SevenNet-l3i5 (machine-learned potential) run on Tm2Si2O7 (thulium pyrosilicate) (space group C2/m, No. 12), (1 1 0) slab, 5.3-Å-thick slab (remark: not the ground state) finished: surface energy γ = 1.08 J m⁻²
HSEsol run on TaYN2O (space group Pmc21, No. 26), (1 1 0) slab, 6.3-Å-thick slab (remark: doubtful: it includes the strain energy of another functional's geometry) finished: surface energy γ = 1.50 J m⁻²
BEEF-vdW run on Y-Cu-Al compound Y2CuAl3 (space group P63/mmc, No. 194), (10-10) slab, 14.3-Å-thick slab (remark: doubtful: it includes the strain energy of another functional's geometry) finished: surface energy γ = 1.36 J m⁻²
PBEsol run on KNaHg2Br6 (potassium sodium mercury bromide) (space group R-3, No. 148), (11-20) slab, 14.2-Å-thick slab (remark: doubtful: the cells may differ in a second way, such as a distortion that only some of them made, so their differences needn't come from the stated change) finished: surface energy γ = 0.10 J m⁻²
SevenNet-l3i5 (machine-learned potential) run on Y-Rh-Pd-Zn compound YRhPdZn (space group F-43m, No. 216), (1 1 0) slab, 4.5-Å-thick slab finished: surface energy γ = 0.72 J m⁻²
HSE06 run on AgCu6 (space group Immm), (010) surface, 5.2 Å film (remark: doubtful: it includes the strain energy of another functional's geometry) finished: surface energy γ = 1.28 J m⁻²
HISS run on NbRh5 (space group Cmmm), (100) surface, 3.8 Å film (remark: doubtful: it includes the strain energy of another functional's geometry) finished: surface energy γ = 2.90 J m⁻²
PET-OMAD-S+D3(BJ) (machine-learned potential) run on Cs2PdHgCl6 (cesium palladium mercury chloride) (space group I4/mmm, No. 139), (1 0 0) slab, 3.7-Å-thick slab finished: surface energy γ = 0.34 J m⁻²